DFT results

* Mg$_4$CuAg (P4/mmm): N12 DOS within ~0.2 eV of E$_F$ 0.264 states/eV per atom
* TiCrMo (Imma): MACE-MPA-0 (machine-learned potential) E$_f$ 0.00 eV/atom
* Ba$_3$HfZrTiO$_9$ (P3m1), +1% biaxial strain in the (0001) plane: HSE06 hybrid DFT computed E$_{gap}$ 4.05 eV
* SrMgLa$_2$ (Fm$\bar{3}$m): HSE06 hybrid DFT elastic stiffness coefficient c$_{44}$ 27.49 GPa, Poisson's ratio (Voigt–Reuss–Hill average) 0.261
* MnPtNi2N (P4/mmm): PBEsol+DMFT largest persistent d-electron local moment in the paramagnet 3.367 Bohr magnetons, max. instantaneous d moment 3.568 Bohr magnetons
* LiPtF$_6$ (R$\bar{3}$): DFT (PBEsol) computed E$_{gap}$ 0.00 eV
* Ni$_2$AuCd (P4/mmm), -0.5% uniaxial strain along [100]: r2SCAN+SOC computed E$_{gap}$ 0.00 eV
* BaSr3Ag4Sb4 (C2/m): r2SCAN meta-GGA V/N 29.4 Å³/atom
* V2Ag2C (R-3m): r2SCAN meta-GGA mass density 8.102 g cm⁻³, mean nearest-neighbour distance 2.345 Å, lattice parameter along the a axis 2.914 Å, cell length c 27.56 Å, average distance from the Ag site to its 12 nearest neighbors 2.905 Å
* Na$_3$TaSe$_3$S (Cm): DFT (PBEsol) computed smallest direct gap 2.537 eV
* Rb4SSe (P4/mmm), -1% biaxial strain in the (001) plane: PET-MAD-S 1.6+D3(BJ) (machine-learned potential) E$_{strain}$ 0.811 meV atom⁻¹, average in-plane normal stress (+ tensile, − compressive) -0.330 GPa
* AgPS (Pnma): DFT (PBEsol) E$_f$ -0.12 eV/atom
* BaSe (R3m): DFT (PBEsol) computed smallest direct gap 2.218 eV [experiment: BaSe (phase not stated): smallest direct gap = 3.66 eV (2 K, at X)]
* Nb$_2$N (P6$_3$/mmc), on the lattice of Mo2N: HSE06 hybrid DFT DOS within ~0.2 eV of E$_F$ 0.358 states/eV per atom
* CdHg2ZnS4 (I-42m): HSE06 hybrid DFT computed smallest direct gap 1.363 eV
* moganite (SiO$_2$), +1.5% biaxial strain in the (010) plane, other dimensions held: DFT (PBEsol) E$_{strain}$ 1.351 meV atom⁻¹, average in-plane normal stress (+ tensile, − compressive) 1.120 GPa
* Rb$_2$CAs$_2$ (C2/m): MVS (remark: doubtful) hole effective mass m$_h$* harmonically averaged over directions 1.604 m_0
* MgScHf (P4/nmm): MACE-MPA-0 (machine-learned potential) (remark: without LO-TO splitting) highest-frequency Γ mode without LO–TO splitting 217 cm-1
* Cd$_3$HgTe$_4$ (Pm): DFT (PBEsol) E$_f$ -0.32 eV/atom
* Al4P2AsSb (I-42m): revM11 computed smallest direct gap 5.830 eV
* HfTa$_2$C$_3$ (P$\bar{3}$m1): DFT (PBEsol) bulk modulus 242 GPa
* BaSrCa$_2$S$_8$ (P2): SOGGA shear sound speed (polycrystalline) 2.320 km s⁻¹, Debye temperature from elastic constants 267.5 K
* LaYRu$_2$Ge$_2$Si$_4$ (Amm2): HSE06 hybrid DFT bulk modulus 125 GPa
* BaCuPF (P4/nmm): WC V/N 18.9 Å³/atom